Calculated properties

When CaNi<sub>2</sub>O<sub>4</sub> (space group P2/c, #13) is calculated with r²SCAN+U, the shear modulus G is 58.4 GPa, the modulus of elasticity in tension is 154 GPa, the lateral contraction ratio ν is 0.32, the volumetric mass density is 4.71 g/cm3, the bulk modulus B is 138 GPa and the universal anisotropy factor A<sub>U</sub> is 1.3.
We ran r²SCAN+U on NiTe6O13 (space group R-3) and found that its magnitude of the Ni spin magnetic moment with spin-orbit coupling is 1.72 μ_B.
We ran r²SCAN on SrNi2Cu (space group R-3m) and found that its unscreened free-electron (Drude) plasma energy is 4.75 eV, its smallest principal Drude plasma energy ħω_p is 2.66 eV, its energy of the lowest-lying plasmon is 6.73 eV, its plasmonic FOM (−Re ε/Im ε) at 633 nm is 0.23, its total solar absorptance of an opaque surface is 44 % and its light transmittance τ<sub>v</sub> of a 10 nm layer is 35 %.
When CaMo<sub>2</sub>O<sub>7</sub> (space group P2<sub>1</sub>, #4) is calculated with r²SCAN, the stiffness matrix element C<sub>46</sub> is 1.7 GPa.
We ran r²SCAN on CaPd<sub>6</sub>Ge<sub>4</sub> (space group P-6m2, #187) and found that its shear modulus G is 45.2 GPa, its modulus of elasticity in tension is 123 GPa, its lateral contraction ratio ν is 0.36, its volumetric mass density is 8.92 g/cm3, its bulk modulus B is 142 GPa and its universal anisotropy factor A<sub>U</sub> is 0.17.
We ran r²SCAN on Dy<sub>3</sub>Rh<sub>3</sub>Ga<sub>8</sub> (space group Immm, #71) and found that its stiffness matrix element C<sub>11</sub> is 186 GPa, its stiffness matrix element C<sub>12</sub> is 75.4 GPa, its stiffness matrix element C<sub>13</sub> is 67.8 GPa, its stiffness matrix element C<sub>22</sub> is 155 GPa, its stiffness matrix element C<sub>23</sub> is 78.7 GPa and its stiffness matrix element C<sub>33</sub> is 175 GPa.
We ran r²SCAN on Sr<sub>2</sub>Rh<sub>3</sub> (space group Cmce, #64) and found that its resistivity–mean free path product along the worst axis is 103 ×10⁻¹⁶ Ω m².
When La<sub>2</sub>Rh<sub>3</sub>Au (space group R-3m, #166) is calculated with r²SCAN (remark: metallic, and in good metals electrons carry most of the heat), the electron thermal conductivity k<sub>e</sub> at 300 K (WF law) is 15 W m-1 K-1, the bulk modulus divided by modulus of rigidity is 3.37, the longitudinal sound velocity v<sub>L</sub> is 4.13 km s⁻¹, the transverse acoustic velocity is 1.91 km s⁻¹, the average acoustic velocity is 2.15 km s⁻¹, the Θ<sub>D</sub> is 238 K and the minimum lattice thermal conductivity is 0.61 W m-1 K-1.
When YAgO (space group Cmce, #64) is calculated with r²SCAN, the K<sub>0</sub> is 79 GPa.
When the 193Ir Mössbauer spectrum of Mg<sub>2</sub>Ir<sub>3</sub>Sn (space group R-3m, #166) is calculated with r²SCAN, the Ir isomer shift relative to Ir metal is 0.02 mm/s.
We ran r²SCAN+rVV10 on La<sub>2</sub>CoZnSb (space group P4/mmm, #123) and found that its average partial charge on lanthanum by Bader partitioning is 1.28 e, its average partial charge on cobalt by Bader partitioning is -0.96 e, its average partial charge on zinc by Bader partitioning is -0.08 e and its average partial charge on antimony by Bader partitioning is -1.52 e.
We ran r²SCAN on YPt<sub>7</sub>Sn<sub>2</sub>P<sub>2</sub> (space group I4/mmm, #139) and found that its unscreened free-electron (Drude) plasma energy is 4.11 eV, its smallest principal Drude plasma energy ħω_p is 3.52 eV, its energy of the lowest-lying plasmon is 14.24 eV, its total solar absorptance of an opaque surface is 40 %, its light transmittance τ<sub>v</sub> of a 10 nm layer is 17 % and its bandwidth of hyperbolic dispersion is 0.00 eV.
When LaCoRuSi<sub>2</sub> (space group I-4m2, #119) is calculated with r²SCAN, the resistivity–mean free path product along the worst axis is 21.5 ×10⁻¹⁶ Ω m².
When Ti<sub>2</sub>Nb<sub>5</sub>Rh (space group Pbam, #55) is calculated with r²SCAN, the formation enthalpy is -0.2 eV/atom.
We ran HSE06 on EuAsO<sub>2</sub>I (space group P2<sub>1</sub>/m, #11) and found that its theoretical lowest direct bandgap is 2.33 eV.
We ran r²SCAN on SrCa (space group P4/mmm) and found that its shortest Sr–Ca distance is 4.12 angstrom.
We ran r²SCAN on MgHf<sub>4</sub>Ir<sub>5</sub> (space group P4/mmm, #123) and found that its imaginary part of the interband dielectric function at 3 eV is 12 and its imaginary part of the interband dielectric function at 5 eV is 14.
We ran r²SCAN on Sc<sub>4</sub>Ir<sub>2</sub>Al (space group R-3m, #166) and found that its lightness (L*) is 71, its a* value is -1, its CIE b* is 4 and its CIELAB chroma C* is 4.
We ran r²SCAN+rVV10 on Y<sub>5</sub>CTe<sub>5</sub> (space group C2/m, #12) and found that its lightness (L*) is 63, its a* value is 1, its CIE b* is -1 and its CIELAB chroma C* is 2.
We ran r²SCAN on CuAu<sub>6</sub>Al (space group Cmmm, #65) and found that its Fermi-level DOS projected onto Cu 3d orbitals (per eV per Cu atom) is 0.10, its Fermi-level DOS projected onto Au 5d orbitals (per eV per Au atom) is 0.083 and its Fermi-level DOS projected onto Al 3p orbitals (per eV per Al atom) is 0.45.
We ran r²SCAN on Ba2AgWO6 (space group C2/m) and found that its theoretical lowest direct bandgap is 0.63 eV and its theoretical E<sub>g</sub>^SOC is 0.56 eV.
When Fe<sub>2</sub>CrGe (space group F-43m, #216) is calculated with r²SCAN + spin-orbit coupling, the spin magnetization is 0.46 T.
We ran r²SCAN+rVV10 on the 119Sn Mössbauer spectrum of Sn<sub>4</sub>AsSe<sub>7</sub> (space group Cm, #8) and found that its average Mössbauer isomer shift (IS) referenced to CaSnO<sub>3</sub> or SnO<sub>2</sub> is 2.75 mm/s.
We ran r²SCAN+rVV10 on C13H10Cl2N2PtS (space group P-1) and found that its principal EFG component V<sub>zz</sub> at the S site is -20.5 ×10²¹ V/m², its (V<sub>xx</sub> − V<sub>yy</sub>)/V<sub>zz</sub> at the S site is 0.66, its magnitude of the S quadrupole coupling constant is 34.4 MHz and its highest NQR transition frequency for S is 18.4 MHz.